| formula | space group | case | theory | work function [eV] | experiment |
|---|---|---|---|---|---|
| CaB6(110) surface | Pm-3m | 11.7 Å film | r²SCAN | 5.16 | CaB6 (Pm-3m): work function 2.86 eV (thermionic emission) |